First-principles data

Task: estimate the DFT (r2SCAN) result for BaMgAs (I4/mmm).
Answer: volume 28 Å³/atom